Simulation summary

According to r2SCAN+rVV10 shifted to the HSE06 gap, RbIn2PaBr8 in P2/m has an index of refraction at 589 nm for light polarized 48° from the c-axis of 1.84, an index of refraction along b at a wavelength of 589 nm of 2.14 and a RI at 589 nm (vibration direction 28° from a) of 2.02.